crystal & space group & case & functional & remark & smallest-magnitude ¹⁹F HFC tensor principal component [MHz] & principal value of A(¹⁹F) with the second-largest magnitude [MHz] & principal fluorine-19 hyperfine coupling of greatest magnitude [MHz] & core-electron contribution A$_{1c}$ to the ¹⁹F Fermi contact term [MHz] \\
\hline
tetragonal ZrSiO$_4$ & I4$_1$/amd & F replacing O complexed with P replacing Si, charge -1, spin 1/2, about C1 symmetry, nucleus: F with 2 Zr at 2.10 to 2.18 Å, 3 O at 2.32 to 2.40 Å and 1 P at 2.40 Å, part of the defect, 2.18 Å from the atom with the most spin & HSE06 & this charge is never the stable one; in a test radical the isotropic part was over 25% off the all-electron value & -20.2 & -25.3 & 86.9 & -15.4 \\
alpha-Al$_2$O$_3$ & R$\bar{3}$c & F replacing O complexed with F replacing O, charge -1, spin 1/2, about C1 symmetry, nucleus: F with 2 Al at 1.89 to 1.93 Å and 1 F at 2.06 Å, part of the defect, 1.89 Å from the atom with the most spin & HSE06 & this charge is never the stable one; in a test radical the isotropic part was over 25% off the all-electron value & 12.9 & 36.8 & 167 & -34.3 \\
alpha-quartz GeO2 & P3121 & F on O's site next to a vacancy of O, charge 0, spin 1/2, about C1 symmetry, nucleus: F with 1 Ge at 1.73 Å, part of the defect, 3.17 Å from the atom with the most spin & HSE06 & this charge is never the stable one; in a test radical the isotropic part was over 25% off the all-electron value & 15.8 & 17.7 & 30.1 & -0.85 \\